| formula | system | method | remark | O 1s binding energy shift with respect to the same atom without the defect [eV] |
|---|---|---|---|---|
| Si4O5N2 on Si(001) | O atom (bonded to 2 Si at 1.62 to 1.66 Å with an angle of 121°; 3.3 Å from the defect's centre; 1.8 Å into the Si from the interface) at a Si dangling bond (backed by three Si, a model of the Pb1 centre) (charge +1; 1.4 Å into the Si from the interface) in a stack | r²SCAN ΔSCF on HSE06 geometries | atoms' shifts narrowly missed their lab check; one small model of the interface | 0.44 |